crystal  case  theory  site spin magnetisation (Voronoi-cell integration) [electrons]
Si (silicon)  Coᵢ defect, charge +1, spin 1, about Td symmetry, nucleus: Si with 4 Si at 2.35 to 2.39 Å and 1 Co at 2.43 Å, 2.43 Å from the atom with the most spin, mean of 4 alike  r2SCAN on HSE06 geometries  0.048
4H-silicon carbide  As_Si-V_Si, 4H polytype, charge -1, spin 1, on the quasi-cubic site of Si and the quasi-cubic site of Si, about C1 symmetry, nucleus: Si with 4 C at 1.83 to 1.90 Å, 1.83 Å from the atom with the most spin, the lower in isotropic coupling's size of 2 such  PBEsol on HSE06 geometries  0.009